DFT results

At the PET-OMat-S (machine-learned potential) level, the Mo1 Nb1 Si1(10-10) surface (P-62m, no. 189) (slab thickness = 6.0 Å) shows a surface energy γ of 2.48 J m⁻².

At the HSE06 level, the Co3 Fe1 Ge1(001) surface (Cmcm, no. 63) (slab thickness = 5.9 Å) shows an electronic DOS in a window of about ±0.2 eV centered on the Fermi energy of 0.215 states/eV per atom, a spin polarization near E_F of 10.96 % and a maximum local spin moment of 3.372 μB.

At the HSE06 level, the Ti5 W1 Zn2(100) surface (I4/mmm, no. 139) (slab thickness = 9.0 Å) shows a theoretical energy gap of 0.00 eV.

According to BLYP, C substituting for N in Y4N3 (Pm-3m) (1 in 24) (remark: doubtful: it includes the strain energy of another functional's geometry) has an energy of substitution of 2.66 eV.

According to PBEsol, the (110) surface of Mn2IrSi (F-43m) (8.1 Å film) (remark: doubtful) has a net magnetic moment μ of 1.01 μ_B/atom.

According to vdW-DF-C09, the Ca1 Co4 In6(001) surface (I-42m, no. 121) (slab thickness = 9.5 Å) (remark: doubtful: it includes the strain energy of another functional's geometry) has a surface energy γ of 1.52 J m⁻².

At the r²SCAN level, the Cu3 F2 O2(010) surface (P2_1/c, no. 14) (slab thickness = 12.0 Å) shows a surface energy γ of 0.81 J m⁻².

According to SCAN, Br2 H1 K1 (I4/mcm, no. 140) (remark: doubtful: it includes the strain energy of another functional's geometry) has an enthalpy of formation of -1.23 eV atom⁻¹.

At the evGW0@r²SCAN level, V_O^{×} in Hf1 O3 Sr1 (R-3, no. 148) (supercell of 30 atoms) (remark: doubtful) shows a theoretical largest gap near E_F of 3.133 eV. Measurements on undoped Hf1 O3 Sr1 (cubic perovskite, Pm-3m) find a band gap of 6.1 eV.

At the vdW-DF3-opt2 level, Ta3Zn2N (P4132) shows an enthalpy of formation of -0.62 eV atom⁻¹.

According to HSE06, Se substituting for Br (site 2 of 3) in a sheet of AuAlClBr3 (1 in 18) has a theoretical largest gap near E_F of 2.554 eV, a theoretical E_LUMO − E_HOMO of 1.828 eV, a net spin magnetisation per cell of 1 μB and a maximum local spin moment of 0.433 μB.

At the HSE06 level, the Ba5 Sr2(11-20) surface (R-3m, no. 166) (slab thickness = 6.8 Å) shows a theoretical energy gap of 0.00 eV.